Calculated properties

Ga5Sb2AsS3 (Pmm2)
functional: r2SCAN
average electron effective mass: 0.22 m_0

C4H8N10O8 (P-1)
functional: DD-RSH-CAM
theoretical minimum direct energy gap: 5.639 eV

Se2S (P1), (001) plane strained biaxially by -3.6%
functional: TASK
average electron effective mass: 0.51 m_0

HgGaAlSe3Te (P1)
functional: PBEsol
harmonic mean of the directional hole effective masses: 0.259 m_0